We ran WC on Cs2AgAuTe2 [#187] (remark: without LO-TO splitting) and found that its top zone-centre optical mode is 143 cm⁻¹.
When PtAgCu2 [#25] is calculated with SevenNet-0 (machine-learned potential) (remark: without LO-TO splitting), the top zone-centre optical mode is 206 cm⁻¹.
We ran r²SCAN on Ca2LaPt2PdCd3 [Amm2] (remark: without LO-TO splitting) and found that its top zone-centre optical mode is 188 cm⁻¹.
When PbHgSSe [#156] is calculated with r²SCAN (remark: without LO-TO splitting), the top zone-centre optical mode is 193 cm⁻¹.
When NiAlAsSe [#160] is calculated with PET-OMat-S (machine-learned potential) (remark: without LO-TO splitting), the top zone-centre optical mode is 344 cm⁻¹.
When Mg2PbHg4S7 [#160] is calculated with PET-OMat-S (machine-learned potential) (remark: without LO-TO splitting), the top zone-centre optical mode is 331 cm⁻¹.
When Cs2SnBr4I2 [I4/mmm] is calculated with PET-MAD-S 1.6+D3(BJ) (machine-learned potential) (remark: without LO-TO splitting), the top zone-centre optical mode is 201 cm⁻¹.
We ran GGA-PBEsol on NaAlSi [P4/nmm] (-1% biaxial strain in the (001) plane) (remark: without LO-TO splitting) and found that its top zone-centre optical mode is 407 cm⁻¹.
We ran rVV10 on InB2P3 [P63/m] (remark: without LO-TO splitting) and found that its top zone-centre optical mode is 803 cm⁻¹.
We ran r²SCAN on ScSeF [#186] (remark: without LO-TO splitting) and found that its top zone-centre optical mode is 374 cm⁻¹.
We ran SevenNet-l3i5 (machine-learned potential) on CdZn5Ga4 [#166] (remark: without LO-TO splitting) and found that its top zone-centre optical mode is 153 cm⁻¹.
We ran PET-OMat-S (machine-learned potential) on CoPtPd2 [#119] (remark: without LO-TO splitting) and found that its top zone-centre optical mode is 212 cm⁻¹.